First-principles data

* GaInSc2O6 (P-3m1), -2% uniaxial strain along [0001]: MACE-MPA-0 (machine-learned potential) lowest optical phonon at the zone centre (negative if imaginary) 21.16 cm⁻¹